Computed values

| Crystal | Symmetry | Case | Functional | Remark | Result |
|---|---|---|---|---|---|
| Bi3AsS3 | P21/m | (010) surface, 10.3 Å film | DFT (r2SCAN) | - | CBM depth below vacuum 4.48 eV |
| orthorhombic Al4 Ba1 S7 | Pmn21, #31 | As incorporated on the S sublattice (site 3 of 4), 1 of 14 replaced | DFT-PBEsol | doubtful | theoretical widest gap in the density of states around E_F 1.423 eV |
| (10-10)-oriented trigonal In2 Mg1 Rh3 surface | P-3m1, #164 | 7.7 Å thin film | DFT (LDA) | doubtful: the k-mesh, or the interpolation on it, may be too coarse | work function φ 4.45 eV |
| Y3Ru2Zn | P4/mmm | (110) surface, 7.2 Å film | HSEsol | doubtful: it includes the strain energy of another functional's geometry | specific surface energy 1.63 J/m2 |
| cubic ordered NbMnNiAl0.75Ga0.25 | P-43m, #215 | - | DFT-PBEsol | - | ΔH_f -0.27 eV/atom |
| InGa2As2Sb | Imm2 | - | PET-MAD-S 1.6 (machine-learned potential) | - | Hill shear modulus 31.03 GPa; isotropic Young's modulus in the Voigt–Reuss–Hill (VRH) scheme 78.18 GPa; ν (Hill average) 0.260; empirical Vickers hardness estimate 4.685 GPa; v_L (polycrystal) 4.171 km/s; transverse sound velocity v_t of the polycrystalline aggregate 2.376 km/s |
| ScCu5Sn2 | P4/mmm | neutral Cu vacancy (13-fold site), 32-atom cell, from the pure elements | PET-OMAD-S (machine-learned potential) | - | ΔE_f -0.01 eV |
| monoclinic Cd5 Pb1 S6 | Pm, #6 | neutral S vacancy (site 4 of 6), calculated in a cell of 24 atoms | TASK | - | theoretical widest gap in the density of states around E_F 2.048 eV; theoretical gap between the highest occupied and lowest unoccupied levels 2.048 eV |
| Cl6 Cr1 Ti1 | - | nanosheet | AM05 | - | largest single-site spin moment (m_max) 3.199 μB |
| tetragonal Co3 Ga1 | I4/mmm, #139 | - | hybrid DFT (HSE06) | - | theoretical band gap 0.00 eV |
| tetragonal Cr1 Zn4 | I4/m, #87 | - | MACE-MPA-0 (machine-learned potential) | - | C44 42.87 GPa; ν (Hill average) 0.346; v_L (polycrystal) 3.968 km/s; transverse sound velocity v_t of the polycrystalline aggregate 1.924 km/s; θ_D from the mean sound velocity 262.3 K |
| (100)-oriented tetragonal As2 Ni1 Sr1 Ti1 surface | I-4m2, #119 | 5.9 Å thin film | DFT (r2SCAN) | - | work function φ 3.93 eV |
| Ag1 Cu5 Pt4 | - | (101) slab, ~8 Å slab cut parallel to {501} of the tetragonal parent structure, with Ni occupying the outermost Cu sites | DFT (r2SCAN) | - | D(E) averaged from about 0.2 eV below to about 0.2 eV above E_F 0.715 states/eV per atom; spin polarisation near the Fermi level -9.46 %; largest single-site spin moment (m_max) 1.049 μB |
| tetragonal Bi1 Pd12 Zn3 | P4/mmm, #123 | Cu incorporated on the Zn sublattice (site 2 of 2), 1 of 6 replaced | DFT-PBEsol | - | D(E) averaged from about 0.4 eV below to about 0.4 eV above E_F 0.796 states/eV per atom |
| A15 V3Sn | - | Mo incorporated on the vanadium sublattice, 1 of 24 replaced | DFT (r2SCAN) | - | substitution energy E_sub -0.07 eV |
| infinite-layer SrCuO2 | - | Si incorporated on the Cu sublattice, x_Si = 25% | DFT (r2SCAN) | - | D(E) averaged from about 0.4 eV below to about 0.4 eV above E_F 0.373 states/eV per atom |
| tetragonal Mg1 Ti2 Zr3 | P4/mmm, #123 | - | HISS | - | D(E) averaged from about 0.4 eV below to about 0.4 eV above E_F 0.716 states/eV per atom |
| (110)-oriented orthorhombic Al3 Y3 Zn2 surface | Cmcm, #63 | 8.1 Å thin film | DFT-PBEsol | - | work function φ 3.34 eV |
| (11-20)-oriented rhombohedral Ni1 Si1 Ta1 surface | R-3m, #166 | 3.9 Å thin film | HSE12s | doubtful: it includes the strain energy of another functional's geometry | specific surface energy 2.13 J/m2 |
| rhombohedral Hf1 S7 Se1 Sn3 | R3m, #160 | neutral S vacancy (site 2 of 3), calculated in a cell of 24 atoms | mBEEF | - | theoretical widest gap in the density of states around E_F 0.648 eV; theoretical gap between the highest occupied and lowest unoccupied levels 0.648 eV |
| (100)-oriented tetragonal Pt7 Ti1 surface | I4/mmm, #139 | 7.8 Å thin film | DFT (r2SCAN) | - | D(E) averaged from about 0.2 eV below to about 0.2 eV above E_F 0.905 states/eV per atom |
| (100)-oriented tetragonal Mg1 Ni1 Ti1 surface | P4/nmm, #129 | 7.5 Å thin film | DFT (LDA) | doubtful: it includes the strain energy of another functional's geometry | specific surface energy 1.92 J/m2 |
| orthorhombic Au1 Bi1 Ca1 | Cmc21, #36 | neutral Ca vacancy, pure-element reservoirs, 24-atom supercell | hybrid DFT (HSE06) | doubtful: it includes the strain energy of another functional's geometry | ΔE_f 2.48 eV |
| tetragonal Al4 Mo1 Nb1 Ni2 | P-4m2, #115 | neutral antisite Ni on the Al sublattice (next to 4 Al, 4 Nb and 4 Ni), pure-element reservoirs, 32-atom supercell | DFT-PBEsol | - | ΔE_f 0.28 eV |
| triclinic Hf1 Pt2 S8 Sn1 | P1, #1 | - | LC-ωPBE | - | theoretical widest gap in the density of states around E_F 6.105 eV; theoretical gap between the highest occupied and lowest unoccupied levels 6.105 eV |
| triclinic Cd5 Hg1 Te6 | P1, #1 | neutral antisite Hg on the Te sublattice (site 1 of 6), calculated in a cell of 24 atoms | r²SCAN+SOC | - | theoretical widest gap in the density of states around E_F 0.410 eV; theoretical gap between the highest occupied and lowest unoccupied levels 0.162 eV |
| orthorhombic Hf1 Te5 | Cmcm, #63 | - | hybrid DFT (HSE06) | - | theoretical gap between the highest occupied and lowest unoccupied levels 0.020 eV |
| Si7GeSn6 | Imm2 | neutral Sn vacancy (site 5 of 6), 28-atom cell, from the pure elements | optB88-vdW | doubtful: it includes the strain energy of another functional's geometry | ΔE_f 0.62 eV |
| orthorhombic Ag1 Al1 Au1 | Fmm2, #42 | - | WC | doubtful: it includes the strain energy of another functional's geometry | ΔH_mix relative to Au2Al (I4/mmm) and Ag2Al (I4/mmm) -24.20 meV atom⁻¹ |
| monoclinic Nb1 O5 Ta1 | P2/m, #10 | Cl incorporated on the O sublattice (site 4 of 6), 1 of 20 replaced | GW (G₀W₀@r²SCAN) | - | theoretical widest gap in the density of states around E_F 1.768 eV; theoretical gap between the highest occupied and lowest unoccupied levels 1.024 eV |
| tetragonal Ba1 O6 Ta4 | P4/mmm, #123 | - | DFT-PBEsol | - | D(E) averaged from about 0.4 eV below to about 0.4 eV above E_F 0.207 states/eV per atom |
| rhombohedral N5 Ti2 V2 Zr1 | R-3m, #166 | F incorporated on the N sublattice (next to 6 V), 1 of 20 replaced | DFT (r2SCAN) | doubtful | a 3.031 Å; lattice parameter c 37.08 Å; average bond length at the dopant site (6 nearest neighbors) 2.325 Å; relative change in mean atomic volume 2.207 % |